| crystal | space group | theory | remark | result | measured |
|---|---|---|---|---|---|
| HfN/2.4 nm HfO₂/0.5 nm SiO₂ gate stack with 2 N in the O layer | - | PBEsol interface line-up with HSE06 oxide band edges | - | effective work function 4.12 eV | - |
| Hg primary knock-on atom in InAs strained by +2.5% | - | VASP (LDA) | - | least electron energy that displaces 373 keV; energy of the Frenkel pair 2.85 eV; barrier against return 0.222 eV; pair's relaxation volume -8.66 Å³ | - |
| YAgS₂ | Pnma, #62 | r2SCAN+rVV10 | - | magnetic moment 0.00 μB/atom | - |
| surface layer of Rh₃Ru on the (0001) face of ruthenium | - | Our DFT code (PBE) | - | d-band centre -2.14 eV; lowest exchange energy with the second layer 0.44 eV; overpotential of oxygen reduction 1.46 V; overpotential of hydrogen evolution 0.25 V | - |
| Rb₄Bi₅Te₁₀ | R3̄m, #166 | r2SCAN | the magnetic order is undecided | largest atomic moment 0.14 μB; magnetisation 0.01 T; size of the spin polarisation at Fermi level 26 %; lead of parallel spins over the best other order 0.0 meV per magnetic atom | - |
| GaInAs₂ grown anion-first on Ga₃InAs₂Sb₂ that is strained by +0% | - | Our DFT code (PBE) | positive if it keeps its carrier in the second material | valence band offset 0.256 eV; conduction band offset -0.112 eV | - |
| TlCdCl₃ | Pnma, #62 | HSE06 | - | calculated least direct gap 4.29 eV | - |
| delafossite AgCoO₂(011̄2) surface | R3̄m, #166 | HSE06, with the vacuum from r2SCAN+rVV10 | - | ionisation energy by HSE06 6.22 eV; electron affinity by HSE06 3.48 eV | - |
| LaMgSi | P4/nmm | r2SCAN | - | density 4.35 g/cm³; cohesive energy 4.02 eV/atom; states at Fermi level 0.291 per eV per atom | - |
| ThBrF₃ | Pnma, #62 | r2SCAN+rVV10 | - | magnetic moment 0.00 μB/atom | - |
| WS2: monolayer WS2 with 3 S removed, structure 858de2 | - | Our DFT code (PBEsol) | - | energy from the start -0.15 eV | - |
| Mg(ClO₄)₂·4H₂O | C2/m, #12 | r2SCAN+rVV10 | - | formation energy -0.87 eV/atom | Mg(ClO4)2(H2O)4 (phase not stated): formation enthalpy -438.6 kcal/mol |
| Si with 1 B and 2 Zn added and 1 host atom(s) removed (charge state +1, configuration 047710) | - | r2SCAN | - | energy from the start -0.53 eV | - |
| fluorite-type BaBr₂ | - | r2SCAN+U ΔSCF | - | Stokes shift of Eu²⁺ 0.10 eV | - |
| NaCl-type InSe(111) surface | - | PBE | - | surface energy 0.11 J/m2 | - |
| BaLaRh₄ | F4̄3m, #216 | PBE | - | formation energy -0.39 eV/atom | - |